Computed values

## Ce2 Cs3 S6 Sc1 in C2/m, No. 12
r2SCAN+rVV10 results
energy of formation: -2.07 eV/atom

## ordered Sr₀.₇₅Ca₀.₂₅Rh₂ in R3m, No. 160
r2SCAN meta-GGA results
bulk modulus: 122 GPa

## C₇H₅CaNO₅ in P2₁/c, No. 14
r2SCAN+rVV10 results
electron mass within layers: 9.9 m_e
electron density of states mass: 8.1 m_e
effective density of conduction states at 300 K: 5.8e+20 per cm³
distance to the next conduction band: 0.00 eV
hole mass: 18 m_e
hole mass within layers: 23 m_e

## C₂₄H₂₈LiN₈PrS₄ in I4̄, No. 82
r2SCAN+rVV10 results
remark: 4f levels left out
gap slope with pressure: -64.6 meV/GPa
theoretical gap slope with log volume: 1.06 eV
theoretical least direct gap slope with log volume: 1.06 eV
hydrostatic bulk modulus: 16.4 GPa

## Ca1 Cu5 Ge2 in Immm, No. 71
r2SCAN meta-GGA results
shear modulus: 36.1 GPa
Young's modulus: 96.7 GPa
Poisson ratio: 0.34
density: 6.79 g/cm³
hydrostatic bulk modulus: 98.7 GPa
universal anisotropy index: 1.5

## Ba6Bi3Sb in P21/c
r2SCAN+rVV10 results
hole mass (at 13° from a): 2.6 m_e
hole mass (along b): 3.8 m_e
hole mass (at 13° from the normal to the ab plane): 6.6 m_e

## Ag3MnCl7 in Cm
r2SCAN+U+rVV10 results
nearest neighbours (Mn–Cl): 2.30 Å
nearest neighbours (Ag–Cl): 2.48 Å

## Ga2 Pt3 Y1 in P6/mmm, No. 191
r2SCAN meta-GGA results
electrons per atom (filled shells, Ga 4p): 2.3
band centre from the Fermi level (filled shells, Ga 4p): -4.38 eV